Relaxed structures from a DFT study of As on Al's site at the Al core of the perfect 60° dislocation in AlAs (F-43m)

They can include metastable forms and reference structures, such as a clean host or a free molecule. Learned potentials proposed many of the starting structures, and made any amorphous part.

Carriers that the clean core traps (288 Al and 288 As atoms, charge -1, net moment 1 μB), relaxed in r2SCAN:
576
Lattice="18.933 -19.7561 -0.9002 22.6942 19.7561 0.4501 0 0 16.0645" pbc="T T T"
As 24.796 -0.433 -0.27
As 23.021 -3.709 -0.019
Al 18.332 -2.873 -0.029
Al 25.33 -2.859 -0.016
As 20.882 -6.993 0.146
Al 23.191 -6.17 0.118
As 16.091 -3.746 0.068
As 30.371 -3.412 0.138
As 20.665 -16.872 0.212
Al 23.038 -16.037 0.207
As 23.205 -13.567 0.23
Al 25.565 -12.771 0.239
As 25.622 -10.277 0.212
Al 20.939 -9.456 0.212
Al 27.966 -9.435 0.245
As 27.977 -6.915 0.175
Al 16.267 -6.19 0.219
Al 30.315 -5.975 0.232
Al 16.135 -16.056 0.269
As 16.289 -13.6 0.33
Al 18.591 -12.75 0.264
As 18.633 -10.291 0.265
Al 14.069 -9.489 0.391
As 14.01 -7.061 0.398
Al 11.625 -3.01 0.427
Al 32.936 -2.762 0.423
As 11.119 -0.629 0.354
As 11.783 -10.301 0.519
Al 9.461 -6.377 0.629
As 33.72 -0.408 0.645
As 40.485 -0.436 0.61
Al 36.05 0.411 0.617
As 7.14 -7.058 0.739
As 9.451 -3.992 0.756
As 36.531 2.845 0.786
Al 5.165 -2.84 0.891
Al 34.484 7.042 0.907
Al 32.154 3.963 0.974
As 32.166 6.364 1.015
As 5.747 -0.425 1.084
Al 8.187 0.341 1.082
Al 1.224 0.447 1.055
As 8.855 2.759 1.132
Al 29.842 10.285 1.119
As 29.871 3.243 1.158
Al 11.359 3.464 1.246
As 11.332 6.012 1.227
Al 27.574 7.097 1.211
As 13.674 9.456 1.237
As 27.536 9.52 1.222
Al 30.326 0.861 1.26
As 25.326 6.184 1.311
Al 13.664 6.936 1.295
As 20.683 9.447 1.332
Al 16.022 10.276 1.306
Al 22.991 10.29 1.306
As 16.09 12.762 1.305
As 23.047 12.75 1.333
Al 18.449 13.569 1.348
Al 25.352 13.614 1.294
As 16.25 2.844 1.425
Al 25.473 3.733 1.363
As 18.413 6.152 1.368
Al 20.724 6.983 1.363
As 18.657 16.034 1.406
As 25.536 16.068 1.373
Al 21.033 16.886 1.415
As 14.415 -0.526 1.523
As 23.221 2.86 1.468
Al 18.562 3.685 1.457
Al 16.659 0.391 1.627
As 21.356 -0.438 1.717
As 28.268 -0.341 1.719
Al 23.622 0.42 1.706
As 19.518 -3.714 2.002
As 26.622 -3.649 2.031
Al 21.799 -2.876 1.96
As 24.404 -6.975 2.14
Al 19.704 -6.17 2.147
Al 14.917 -2.914 2.056
Al 28.958 -2.719 2.06
Al 19.549 -16.036 2.228
Al 22.052 -12.741 2.239
As 22.107 -10.272 2.222
Al 24.437 -9.453 2.211
As 17.423 -7.015 2.227
Al 26.73 -6.126 2.159
As 17.22 -16.903 2.267
As 19.724 -13.575 2.266
As 29.125 -10.322 2.269
Al 17.488 -9.465 2.278
As 31.482 -6.886 2.267
Al 15.182 -12.75 2.351
As 15.203 -10.309 2.384
Al 12.863 -6.266 2.423
Al 33.865 -6.136 2.408
As 12.739 -3.848 2.416
Al 10.629 -9.536 2.549
As 34.034 -3.659 2.457
Al 36.469 -2.867 2.517
Al 32.545 0.674 2.542
As 10.604 -7.132 2.612
As 37.048 -0.448 2.647
Al 39.411 0.419 2.633
Al 6.052 -6.213 2.77
Al 8.447 -3.104 2.802
Al 35.485 3.764 2.803
As 6.134 -3.779 2.876
As 33.201 3.027 2.923
As 35.584 6.197 2.891
Al 31.02 7.107 3.049
As 9.015 -0.731 3.106
As 2.301 -0.408 3.058
Al 4.68 0.443 3.089
As 5.243 2.874 3.113
Al 7.677 3.63 3.137
As 30.995 9.518 3.107
Al 28.76 3.931 3.188
As 7.788 6.123 3.154
As 28.721 6.343 3.212
Al 10.162 6.906 3.217
Al 12.509 10.339 3.226
Al 26.409 10.326 3.244
As 12.665 2.732 3.285
As 14.885 6.131 3.324
Al 24.177 7.007 3.323
As 17.195 9.445 3.322
As 24.127 9.46 3.308
Al 19.526 10.27 3.34
As 26.439 12.763 3.289
Al 13.132 0.267 3.432
As 26.597 2.916 3.394
Al 14.992 3.643 3.395
As 21.891 6.16 3.376
Al 17.218 6.967 3.364
As 19.594 12.737 3.353
Al 21.924 13.58 3.35
As 22.133 16.04 3.414
Al 24.47 16.918 3.396
As 19.77 2.86 3.487
Al 22.054 3.702 3.462
As 17.883 -0.441 3.681
As 24.841 -0.42 3.748
Al 20.153 0.412 3.686
Al 27.08 0.508 3.672
As 23.027 -3.702 3.997
Al 18.331 -2.873 3.987
Al 25.337 -2.854 3.995
Al 23.194 -6.166 4.133
As 16.09 -3.748 4.084
As 30.348 -3.42 4.144
As 20.665 -16.872 4.228
Al 23.038 -16.037 4.223
As 23.204 -13.567 4.246
As 25.621 -10.278 4.228
Al 20.939 -9.454 4.228
As 20.885 -6.991 4.162
As 27.973 -6.917 4.188
Al 16.266 -6.192 4.235
Al 30.308 -5.979 4.244
Al 16.119 -16.059 4.281
As 16.284 -13.601 4.345
Al 18.587 -12.751 4.28
Al 25.564 -12.771 4.255
As 18.633 -10.292 4.281
Al 27.964 -9.437 4.26
Al 14.066 -9.493 4.407
As 14.009 -7.065 4.414
Al 11.625 -3.01 4.444
Al 32.881 -2.739 4.441
As 11.12 -0.63 4.37
As 11.78 -10.31 4.534
Al 9.461 -6.377 4.645
As 40.49 -0.44 4.628
As 33.477 -0.319 4.608
Al 35.906 0.436 4.622
As 7.141 -7.058 4.756
As 9.451 -3.993 4.773
As 36.504 2.85 4.794
Al 5.166 -2.841 4.908
Al 34.482 7.032 4.919
Al 32.183 3.926 4.965
As 32.167 6.333 5.028
As 5.747 -0.426 5.101
Al 8.187 0.34 5.098
Al 1.226 0.448 5.071
As 8.855 2.759 5.148
Al 29.843 10.285 5.137
As 29.914 3.138 5.152
As 11.331 6.012 5.243
Al 27.573 7.103 5.229
As 27.536 9.523 5.241
Al 11.359 3.464 5.262
As 25.325 6.191 5.333
Al 13.663 6.936 5.311
As 20.684 9.447 5.349
As 13.674 9.457 5.253
Al 16.022 10.277 5.322
Al 22.992 10.289 5.324
As 23.048 12.749 5.35
As 16.091 12.762 5.32
Al 25.353 13.612 5.314
As 16.252 2.844 5.441
Al 25.459 3.742 5.397
As 18.413 6.152 5.385
Al 20.724 6.983 5.381
Al 18.45 13.568 5.364
As 18.658 16.031 5.42
As 25.537 16.066 5.391
Al 21.033 16.883 5.43
As 14.415 -0.526 5.54
As 23.215 2.86 5.488
Al 18.563 3.685 5.473
Al 16.659 0.391 5.644
As 21.363 -0.437 5.73
As 28.261 -0.367 5.741
Al 23.63 0.421 5.714
As 19.52 -3.713 6.018
As 26.623 -3.651 6.048
Al 21.801 -2.876 5.976
Al 30.236 0.93 6.043
Al 14.916 -2.915 6.073
Al 28.97 -2.757 6.093
Al 19.542 -16.037 6.241
As 22.107 -10.273 6.238
Al 24.437 -9.453 6.227
As 17.424 -7.014 6.243
As 24.403 -6.975 6.156
Al 19.705 -6.169 6.163
Al 26.731 -6.131 6.175
As 17.209 -16.904 6.277
As 19.721 -13.575 6.281
Al 22.05 -12.741 6.254
As 29.125 -10.321 6.285
Al 17.489 -9.464 6.294
As 31.482 -6.883 6.279
Al 15.185 -12.747 6.368
As 15.203 -10.307 6.401
Al 12.862 -6.269 6.439
Al 33.864 -6.127 6.416
As 12.739 -3.85 6.433
As 34.03 -3.644 6.452
Al 36.466 -2.863 6.526
Al 10.63 -9.54 6.564
As 10.603 -7.136 6.628
As 37.002 -0.435 6.618
Al 39.385 0.421 6.626
Al 32.65 0.686 6.739
Al 6.052 -6.216 6.787
Al 8.447 -3.106 6.818
Al 35.507 3.774 6.828
As 6.134 -3.781 6.892
As 35.586 6.204 6.911
As 33.217 3.057 6.958
As 9.016 -0.733 7.122
As 2.303 -0.407 7.072
Al 4.681 0.444 7.105
As 5.243 2.875 7.129
Al 31.031 7.098 7.062
As 30.997 9.509 7.121
Al 7.677 3.63 7.153
Al 28.782 3.92 7.181
As 7.788 6.124 7.169
As 28.732 6.329 7.216
Al 10.162 6.907 7.233
Al 12.509 10.34 7.241
As 12.664 2.732 7.301
As 14.884 6.13 7.339
Al 24.177 7.009 7.345
As 17.194 9.445 7.337
As 24.126 9.461 7.327
Al 26.411 10.319 7.267
As 26.441 12.758 7.308
Al 13.131 0.266 7.447
As 26.613 2.908 7.407
Al 14.992 3.643 7.411
As 21.892 6.159 7.395
Al 17.217 6.967 7.38
Al 19.525 10.27 7.356
As 19.594 12.737 7.369
Al 21.924 13.58 7.366
As 22.133 16.039 7.429
Al 24.469 16.92 7.411
As 19.77 2.859 7.505
Al 22.053 3.701 7.484
As 17.887 -0.44 7.696
Al 20.159 0.412 7.702
Al 27.053 0.492 7.709
As 24.825 -0.432 7.766
As 23.026 -3.705 8.014
Al 18.332 -2.873 8.004
Al 25.337 -2.864 8.017
Al 23.194 -6.168 8.15
As 16.091 -3.748 8.1
As 20.66 -16.872 8.241
Al 23.035 -16.037 8.238
As 25.621 -10.278 8.244
Al 20.939 -9.454 8.244
As 20.884 -6.991 8.179
As 27.974 -6.918 8.206
As 30.361 -3.424 8.172
Al 16.127 -16.057 8.301
As 23.203 -13.567 8.261
Al 18.589 -12.75 8.297
Al 25.564 -12.772 8.271
As 18.633 -10.291 8.297
Al 27.964 -9.438 8.276
Al 16.266 -6.192 8.251
Al 30.313 -5.987 8.263
As 16.285 -13.6 8.363
Al 14.066 -9.493 8.424
As 14.009 -7.065 8.431
As 11.119 -0.632 8.387
Al 11.624 -3.013 8.46
Al 32.908 -2.761 8.462
As 11.779 -10.31 8.552
As 40.474 -0.435 8.626
Al 9.46 -6.38 8.662
As 33.599 -0.37 8.701
Al 35.978 0.427 8.658
As 7.14 -7.066 8.772
As 9.45 -3.996 8.789
As 36.516 2.851 8.819
Al 5.166 -2.839 8.923
Al 34.483 7.032 8.941
Al 32.18 3.933 9.004
As 5.75 -0.426 9.115
Al 8.189 0.34 9.114
Al 1.216 0.448 9.079
As 32.166 6.337 9.052
As 8.856 2.759 9.163
As 29.911 3.131 9.172
Al 29.845 10.276 9.153
Al 11.359 3.464 9.278
As 11.332 6.013 9.259
As 25.329 6.184 9.349
Al 13.663 6.936 9.326
Al 27.588 7.069 9.251
As 13.674 9.457 9.268
As 27.542 9.497 9.257
Al 16.021 10.279 9.335
Al 22.989 10.29 9.34
As 16.089 12.766 9.33
Al 25.351 13.617 9.327
Al 25.474 3.736 9.418
As 18.411 6.151 9.4
Al 20.721 6.983 9.396
As 20.681 9.447 9.364
As 23.047 12.75 9.366
Al 18.449 13.571 9.377
As 18.656 16.036 9.43
As 25.537 16.07 9.405
Al 21.032 16.886 9.443
As 16.25 2.843 9.457
As 23.226 2.859 9.505
Al 18.561 3.684 9.489
As 14.414 -0.527 9.555
As 21.365 -0.438 9.748
Al 16.658 0.39 9.658
Al 23.633 0.42 9.741
As 28.27 -0.369 9.762
As 19.52 -3.713 10.034
Al 21.802 -2.877 9.994
Al 30.269 0.906 10.021
As 26.625 -3.654 10.068
Al 14.916 -2.916 10.088
Al 28.972 -2.761 10.117
Al 24.437 -9.454 10.243
As 24.404 -6.976 10.173
Al 19.705 -6.169 10.179
Al 26.732 -6.133 10.194
As 17.216 -16.903 10.297
Al 19.547 -16.036 10.258
As 19.723 -13.575 10.297
Al 22.052 -12.741 10.271
As 22.107 -10.272 10.254
As 29.124 -10.323 10.301
Al 17.489 -9.464 10.31
As 17.423 -7.014 10.259
As 31.483 -6.889 10.298
Al 15.185 -12.748 10.386
As 15.203 -10.308 10.418
Al 33.867 -6.139 10.435
As 12.739 -3.851 10.449
Al 12.861 -6.27 10.456
As 34.04 -3.662 10.477
Al 36.474 -2.868 10.545
Al 10.628 -9.543 10.583
As 10.602 -7.138 10.645
Al 39.411 0.42 10.65
As 37.045 -0.446 10.653
Al 6.051 -6.214 10.8
Al 8.447 -3.105 10.834
Al 32.665 0.679 10.754
As 6.133 -3.779 10.907
Al 35.506 3.774 10.851
As 35.587 6.203 10.931
As 33.217 3.053 10.986
As 9.015 -0.731 11.138
As 2.301 -0.406 11.08
Al 4.68 0.444 11.117
As 5.242 2.875 11.143
Al 31.029 7.092 11.089
As 30.995 9.504 11.141
Al 7.676 3.63 11.168
As 7.787 6.123 11.185
As 28.743 6.287 11.244
Al 10.161 6.906 11.249
As 12.664 2.732 11.317
Al 28.806 3.865 11.258
As 24.125 9.46 11.34
Al 12.51 10.336 11.258
Al 26.408 10.326 11.268
As 26.439 12.763 11.318
As 26.616 2.897 11.432
Al 14.991 3.643 11.427
As 14.884 6.131 11.355
As 21.89 6.159 11.408
Al 17.216 6.967 11.395
Al 24.176 7.006 11.359
As 17.194 9.445 11.351
Al 19.524 10.271 11.371
As 19.593 12.738 11.382
Al 21.923 13.582 11.38
As 22.133 16.041 11.441
Al 24.47 16.92 11.426
Al 13.132 0.266 11.463
As 19.77 2.859 11.519
Al 22.054 3.701 11.497
As 17.882 -0.441 11.71
Al 20.152 0.411 11.715
Al 27.076 0.484 11.747
As 24.837 -0.431 11.787
As 23.026 -3.705 12.031
Al 18.33 -2.874 12.019
Al 25.338 -2.865 12.038
As 16.09 -3.749 12.116
As 20.884 -6.992 12.195
As 27.974 -6.92 12.224
Al 23.193 -6.169 12.167
As 30.363 -3.429 12.19
As 20.667 -16.871 12.257
Al 16.128 -16.058 12.32
Al 23.039 -16.036 12.254
As 23.204 -13.567 12.278
Al 18.59 -12.751 12.313
Al 25.565 -12.772 12.287
As 18.633 -10.292 12.313
As 25.621 -10.279 12.26
Al 20.939 -9.455 12.261
Al 27.965 -9.439 12.293
Al 16.264 -6.193 12.267
Al 30.313 -5.988 12.28
As 16.287 -13.601 12.38
Al 14.064 -9.496 12.441
As 14.007 -7.067 12.447
As 11.119 -0.63 12.402
Al 11.625 -3.011 12.475
Al 32.909 -2.769 12.479
As 11.777 -10.315 12.57
As 40.502 -0.44 12.643
Al 9.46 -6.377 12.677
As 33.606 -0.382 12.711
Al 35.99 0.421 12.676
As 7.14 -7.058 12.786
As 9.451 -3.993 12.804
As 36.516 2.848 12.839
Al 5.165 -2.84 12.939
Al 32.162 3.909 13.038
Al 34.476 7.025 12.961
As 5.744 -0.425 13.131
Al 8.184 0.34 13.13
Al 1.233 0.448 13.095
As 32.162 6.319 13.074
As 8.854 2.759 13.18
As 29.929 3.041 13.248
Al 27.572 7.099 13.243
Al 29.842 10.285 13.165
Al 11.358 3.463 13.294
As 11.331 6.012 13.275
Al 13.663 6.936 13.343
As 13.673 9.456 13.286
As 27.535 9.52 13.259
As 16.092 12.758 13.348
Al 25.351 13.614 13.342
Al 25.473 3.728 13.442
As 18.412 6.153 13.416
As 25.327 6.181 13.36
Al 20.723 6.984 13.412
As 20.682 9.448 13.379
Al 16.022 10.274 13.352
Al 22.99 10.291 13.354
As 23.046 12.752 13.381
Al 18.451 13.566 13.393
As 18.663 16.029 13.447
As 25.535 16.069 13.421
As 16.25 2.844 13.473
As 23.22 2.859 13.517
Al 18.562 3.686 13.504
Al 21.038 16.884 13.459
As 14.415 -0.526 13.571
Al 16.659 0.391 13.675
Al 23.619 0.419 13.749
As 21.353 -0.44 13.757
As 28.281 -0.381 13.784
As 19.518 -3.715 14.049
Al 21.799 -2.877 14.009
As 26.622 -3.659 14.087
Al 14.917 -2.914 14.104
Al 28.967 -2.755 14.13
As 24.401 -6.979 14.189
Al 19.704 -6.17 14.195
Al 26.728 -6.134 14.211
As 17.224 -16.903 14.312
Al 19.552 -16.035 14.274
As 19.725 -13.575 14.314
Al 22.053 -12.742 14.287
As 22.107 -10.273 14.27
As 29.125 -10.322 14.318
Al 17.488 -9.465 14.326
Al 24.437 -9.455 14.259
As 17.422 -7.015 14.275
As 31.483 -6.887 14.317
Al 15.184 -12.75 14.402
As 15.203 -10.309 14.433
Al 12.863 -6.266 14.471
Al 33.869 -6.144 14.45
As 12.739 -3.848 14.465
As 34.049 -3.671 14.487
Al 30.202 0.904 14.459
Al 10.63 -9.535 14.597
Al 36.482 -2.869 14.559
As 10.604 -7.132 14.66
As 37.083 -0.454 14.655
Al 39.434 0.418 14.658
Al 6.051 -6.214 14.817
Al 8.447 -3.104 14.85
Al 32.713 0.645 14.78
As 6.133 -3.779 14.923
Al 35.502 3.766 14.872
As 35.587 6.198 14.947
As 33.213 3.039 15.016
As 2.3 -0.406 15.104
Al 4.679 0.444 15.137
Al 31.018 7.111 15.094
As 9.015 -0.731 15.154
As 5.243 2.875 15.161
Al 7.676 3.63 15.185
Al 28.78 3.96 15.21
As 7.788 6.123 15.202
As 28.714 6.365 15.238
As 30.995 9.521 15.152
As 12.664 2.732 15.333
Al 10.162 6.906 15.266
Al 12.509 10.338 15.276
Al 26.41 10.322 15.288
As 26.439 12.761 15.335
As 26.628 2.885 15.437
Al 14.992 3.643 15.443
As 14.885 6.131 15.372
As 21.892 6.16 15.424
Al 17.217 6.967 15.413
Al 24.179 7.008 15.371
As 17.194 9.445 15.37
As 24.126 9.461 15.355
Al 19.525 10.271 15.388
As 19.593 12.738 15.402
Al 21.923 13.582 15.398
Al 24.469 16.92 15.444
Al 13.132 0.267 15.48
As 19.769 2.86 15.535
Al 22.053 3.701 15.512
As 22.132 16.042 15.462
As 17.885 -0.44 15.728
Al 20.156 0.412 15.732
Al 27.044 0.443 15.74
